TiVIrAl in F-43m / r2SCAN / Al 3p PDOS per atom integrated over occupied states: 2.6 / Al 3p-band center vs. VBM (occupied states): -3.54 eV